First-principles data

KIO2Cl2 (Cmcm)
functional: r²SCAN+rVV10
mean Bader basin volume V$_{Bader}$ of K: 20.5 Å3
mean Bader basin volume V$_{Bader}$ of I: 19.1 Å3
mean Bader basin volume V$_{Bader}$ of Cl: 34.8 Å3
mean Bader basin volume V$_{Bader}$ of O: 18.8 Å3